First-principles data

Crystal  Space group  Functional  Incompressibility [GPa]
FeIrMnGa  F-43m  SevenNet-0 (machine-learned potential)  180